formula; space group; method; elastic constant C44 [GPa]; Poisson's ratio (Hill average); longitudinal speed of sound in a polycrystal [km/s]; transverse speed of sound in a polycrystal [km/s]; elastic Debye temperature [K]
V3MoC4; I4/mmm; PET-MAD-S 1.6 (machine-learned potential); 130.5; 0.230; 8.382; 4.964; 776.8